formula & symmetry & method & result \\
\hline
tetragonal CaCo$_{2}$SiP & I4mm, #107 & r2SCAN meta-GGA & C11 238 GPa; C12 42.1 GPa; C13 70.2 GPa; C33 165 GPa; C44 104 GPa; C66 98.3 GPa \\
Sr2CoWO6 & P-1 & r2SCAN+U & C11 213 GPa; C12 131 GPa; C13 99.5 GPa; C22 217 GPa; C23 103 GPa; C33 253 GPa \\
monoclinic MnFeNi$_{4}$ & C2/m, #12 & r2SCAN meta-GGA & C44 135 GPa; C55 82.1 GPa; C66 128 GPa; C15 22.8 GPa; C25 4.8 GPa; C35 -15.8 GPa \\
hexagonal Hf$_{3}$Mn$_{2}$In$_{3}$ & P$\bar{6}$2m, #189 & r2SCAN meta-GGA & C11 148 GPa; C12 35.6 GPa; C13 89.2 GPa; C33 139 GPa; C44 77.8 GPa \\
tetragonal ZrMnRu$_{2}$ & P4/mmm, #123 & r2SCAN meta-GGA & C11 324 GPa; C12 109 GPa; C13 138 GPa; C33 303 GPa; C44 108 GPa; C66 89.7 GPa \\
YI3 & R-3 & r2SCAN+rVV10 & C15 -1.4 GPa \\
Ti6PdZn & Pm-3 & r2SCAN meta-GGA & C11 213 GPa; C12 83.6 GPa; C44 42.8 GPa \\
trigonal Sc$_{4}$Mg$_{3}$In$_{2}$ & P$\bar{3}$m1, #164 & r2SCAN meta-GGA & C11 126 GPa; C12 33.6 GPa; C13 26.1 GPa; C33 114 GPa; C44 37.7 GPa; C14 -16.3 GPa \\